DFT results

| crystal | space group | case | functional | result |
|---|---|---|---|---|
| BaCuO2 (barium cuprate) | P3_121 | neutral V_Cu center, 36-site supercell, all Δμ = 0 relative to the elemental phases | MACE-MPA-0 (machine-learned potential) | defect formation energy 1.46 eV |
| Au4GeSb3 | Pm-3m | - | DFT-r2SCAN | lattice constant a 5.638 Å |
| Mo3CrC2N2 | P3m1 | - | SevenNet-l3i5 (machine-learned potential) | energy of formation -0.22 eV/atom |
| Tl3TiTa4 | Cmmm | - | PET-OMat-S (machine-learned potential) | shear modulus (Hill average) 49.80 GPa; Young's modulus (Hill average) 133.2 GPa; highest zone-centre vibration of the computed cell 259.8 cm⁻¹; Poisson's ratio (Hill average) 0.337; longitudinal speed of sound in a polycrystal 3.717 km/s; transverse speed of sound in a polycrystal 1.843 km/s |